Computed values

the reactant complex of the gas-phase protolysis ScCl3 + PH3 → Sc(PH2)Cl2 + HCl, singlet
functional: ωB97X-D3(BJ)
Sc-Cl distance (bond that the reaction breaks): 2.29 Å
Sc-Cl Mayer bond order (bond that the reaction breaks): 1.03
H-P distance (bond that the reaction breaks): 1.41 Å
H-P Mayer bond order (bond that the reaction breaks): 0.96
Sc-P distance (bond that the reaction forms): 2.68 Å
Sc-P Mayer bond order (bond that the reaction forms): 0.49

gas-phase proton-transfer reaction ScClF₂ + HF → ScF₃ + HCl
functional: ωB97X-D3(BJ)
Sc-Cl distance (reacting bond in the first reactant): 2.30 Å
Sc-Cl Mayer bond order (reacting bond in the first reactant): 1.00
Hirshfeld charge on the Sc in the first reactant: 0.90 e
H-F distance (reacting bond in the second reactant): 0.93 Å
H-F Mayer bond order (reacting bond in the second reactant): 0.97